Computed values

1. Ru (P6₃/mmc, no. 194), cleavage through a sheet of Ta on Ru sites in the (0001) plane, Ta coverage of the plane 15.79 atoms nm⁻² or 1 per primitive 1×1 cell, no net cell charge, cleavage through a 2.13 Å interlayer gap: PBEsol on rescaled r2SCAN geometries (remark: not checked against measurements; may be of another magnetic state) rigid ΔW_sep per Ta atom (doped minus pure crystal) -0.06 eV, maximum traction under rigid separation (estimated at the r2SCAN peak-traction opening) 40.0 GPa, relative change in cohesive strength vs. the pure crystal (estimated at the r2SCAN peak-stress separation) -2.8 %
2. CoSi2 (Fm-3m), cleavage through a sheet of Ta on Co sites in the (111) plane, fluorite-type structure, 2.05 Ta per nm² or 1 per 4 primitive cells of the plane, neutral cell, cut between atomic planes 1.53 Å apart, with Si outermost on both sides: r2SCAN+rVV10 on r2SCAN geometries (remark: not checked against measurements) rigid ΔW_sep per Ta atom (doped minus pure crystal) -0.45 eV, maximum traction under rigid separation (estimated at the r2SCAN peak-traction opening) 30.5 GPa, relative change in cohesive strength vs. the pure crystal (estimated at the r2SCAN peak-stress separation) -4.3 %